PBEsol run on monoclinic SnCdGe2As4 [Cm, #8] finished: volume per atom = 24.4 Å³/atom